{"formula": "orthorhombic Mg2CdTeSe2", "sg": "Cmc21, orthorhombic", "xc": "r2SCAN and r2SCAN+rVV10", "refractive index n_a (E ∥ a)": 2.266, "refractive index for polarisation parallel to the b-axis": 2.260, "n (E ∥ c)": 2.288}
{"formula": "orthorhombic Ag2CdGeS4", "sg": "Pna21, orthorhombic", "xc": "r²SCAN", "refractive index n_a (E ∥ a)": 2.483, "refractive index for polarisation parallel to the b-axis": 2.491, "n (E ∥ c)": 2.534}
{"formula": "rhombohedral Bi2Se2S", "sg": "R3m, rhombohedral", "xc": "r²SCAN", "ordinary refractive index": 4.053, "n (E ∥ c)": 3.131}
{"formula": "monoclinic InAl2P3", "sg": "Cc, monoclinic", "xc": "r²SCAN", "refractive index n for polarisation along θ = 38° from z, φ = 180° from x": 2.820, "refractive index for polarisation parallel to the b-axis": 2.836, "refractive index n for polarisation along θ = 52° from z, φ = 0° from x": 2.844}
{"formula": "monoclinic vanadium dioxyfluoride (VO2F)", "sg": "Cc, monoclinic", "xc": "r²SCAN", "refractive index n for polarisation along θ = 54° from z, φ = 0° from x": 1.966, "refractive index for polarisation parallel to the b-axis": 2.125, "refractive index n for polarisation along θ = 36° from z, φ = 180° from x": 2.500}
{"formula": "AuScS2", "sg": "R3m", "xc": "r²SCAN", "ordinary refractive index": 3.017, "n (E ∥ c)": 3.384}
{"formula": "wurtzite zinc selenide", "sg": "P63mc, hexagonal", "xc": "r²SCAN", "ordinary refractive index": 2.502, "n (E ∥ c)": 2.525, "measured": "ZnSe (F-43m): refractive index = 2.4 (mean value), refractive index = 2.44 (at 2000 nm, 298 K)"}
{"formula": "tetragonal Sr4GeSe5", "sg": "I4, tetragonal", "xc": "r²SCAN", "ordinary refractive index": 2.438, "n (E ∥ c)": 2.334}
{"formula": "In2TeS5", "sg": "P1", "xc": "r2SCAN and r2SCAN+rVV10", "refractive index n for polarisation along θ = 70° from z, φ = 43° from x": 2.205, "refractive index n for polarisation along θ = 74° from z, φ = 139° from x": 2.566, "refractive index n for polarisation along θ = 26° from z, φ = −95° from x": 2.714}
{"formula": "monoclinic Zn3TeS2", "sg": "Cc, monoclinic", "xc": "r²SCAN", "refractive index n for polarisation along θ = 55° from z, φ = 0° from x": 2.511, "refractive index for polarisation parallel to the b-axis": 2.516, "refractive index n for polarisation along θ = 35° from z, φ = 180° from x": 2.527}
{"formula": "orthorhombic germanium dioxide (GeO2)", "sg": "Pna21, orthorhombic", "xc": "r²SCAN", "refractive index n_a (E ∥ a)": 1.646, "refractive index for polarisation parallel to the b-axis": 1.635, "n (E ∥ c)": 1.637, "measured": "GeO2 (quartz type, P3121): refractive index = 1.724 (single crystal, at 589 nm, along c); GeO2 (α-quartz type, P3121): refractive index = 1.695 (in the basal plane)"}
{"formula": "orthorhombic ordered Hg0.25Zn0.75Se", "sg": "Pmn21, orthorhombic", "xc": "r²SCAN", "refractive index n_a (E ∥ a)": 2.676, "refractive index for polarisation parallel to the b-axis": 2.658, "n (E ∥ c)": 2.698}